DFT results

Mg4In3Ga (P4/mmm)
functional: DFT (PBEsol)
DOS within ~0.2 eV of E_F: 0.368 states/eV per atom

Rh2Al2Si (P-3m1)
functional: PBEsol+DMFT
theoretical band gap E_g: 0.00 eV

Ti4Nb2CN5 (C2/m), (100) surface, 13.6 Å film
functional: DFT (r2SCAN)
work function φ: 3.17 eV

La2PtCu3Al4 (P-4m2), Cd substituting for Al (site 2 of 3), 1-in-16 replacement
functional: DFT (PBEsol)
substitutional energy: 0.69 eV

Ta3MoS6Se2 (Imm2)
functional: r2SCAN+D3(BJ)
unit-cell parameter a: 3.321 Å
b-axis lattice constant: 24.54 Å
c lattice constant: 5.753 Å

ScZrBi, (001) thin film, ~8 Å thick, indexed on the ordered crystal's axes, outermost Sc replaced by Li
functional: HSE12s
theoretical band gap E_g: 0.00 eV

InMnI3 (110) surface (C2/m), d_slab = 8.5 Å
functional: BEEF-vdW
remark: not the ground state; doubtful: it includes the strain energy of another functional's geometry
surface energy σ: 0.10 J/m²

ScNi4Au (F-43m)
functional: hybrid DFT (HSE06)
theoretical band gap E_g: 0.00 eV

cesium hexafluorostannate (P-3m1)
functional: SevenNet-l3i5 (machine-learned potential)
mean atomic volume: 20.6 Å3/atom

orthorhombic copper germanate, two-dimensional structure, 2L
functional: DFT-LDA
remark: not the ground state
maximum site-projected spin moment: 0.000 μ_B

Sc2O2ClBr, sheet
functional: BLYP
remark: doubtful
VBM depth below vacuum: 7.19 eV

lead diselenide (110) surface (Pa-3), d_slab = 7.6 Å
functional: DFT (r2SCAN)
surface energy σ: 0.33 J/m²

NiCu3 (P4/mmm)
functional: BEEF-vdW
DOS within ~0.4 eV of E_F: 0.722 states/eV per atom

rhodium sesquioxide(II), (010) surface plane, d_slab = 5.2 Å
functional: vdW-DF2
work function φ: 5.71 eV

MgCd3S3Se (Pmmm)
functional: DFT (r2SCAN)
Θ_D (elastic): 329.4 K

In5Ga2P4As3 (Cm), neutral missing In atom (site 2 of 5), 42-atom supercell, referenced to the pure elements
functional: DFT-LDA
remark: doubtful: it includes the strain energy of another functional's geometry
ΔE_f: 3.68 eV